Simulation summary

low-density amorphous structure of InGaZnO₄ at 5.53 grams per cubic centimetre, O atom (bonded to 1 In, 1 Ga and 2 Zn; 3.13 Å from the defect) at an O vacancy (charge +2; the missing O was bonded to 3 In and 1 Zn; nearest metals In at 2.2 Å, In at 2.4 Å, In at 2.8 Å, In at 3.3 Å and Zn at 3.5 Å)
functional: DFT (r2SCAN)
remark: not checked against measurements; a learned potential made the glass; includes a lasting rearrangement of the glass; without the cell's charged background, about 0.2 eV higher per unit of positive charge; with the core hole its sign may differ
O 1s BE shift (initial state only) vs. mean O BE of the defect-free film: -0.14 eV
O 1s binding energy shift in the initial-state approximation, relative to the same atom without the defect: -0.14 eV